First-principles data

Crystal; Symmetry; System; Method; Remark; Result
YAl2; P6/mmm; +2% biaxial strain in the (0001) plane; r²SCAN; without LO-TO splitting; top zone-centre optical mode 341 cm^-1
Mg2CdO3; Cmcm, No. 63; -; AM05; doubtful: it includes the strain energy of another functional's geometry; ΔEf -2.1 eV/atom